DFT results

Formula	Space group	Case	Theory	Result
trigonal Au2CuSn3	P312	V_Cu^0, 36-atom supercell, elemental reference states	DFT (PBEsol)	energy of formation 0.27 eV
GaAl4N5	I4/m	(110) surface, 13.7 Å film	r2SCAN meta-GGA	electron affinity χ 2.39 eV